Calculated properties

Q: What does DFT-HSE06 give for interstitial hydrogen near the interface between amorphous SiO2 and the underlying amorphous InGaZnO4 (distance to interface 1 = 5.7 Å, in a-SiO2, CN(O) = 1 at q = +1, CN(Si) = 1 at q = -1) (remark: one site in one model; one charge is only metastable; its depth differs with its charge; this method missed its lab check)?
A: The defect level (+1/0) above EV of a-InGaZnO4 is 4.74 eV, the thermodynamic transition level (+1/0), energy below the conduction band minimum of amorphous InGaZnO4 is -2.11 eV, the defect level (+1/0) above EV of a-SiO2 is 5.50 eV and the thermodynamic transition level (+1/0), energy below the conduction band minimum of amorphous SiO2 is 1.97 eV.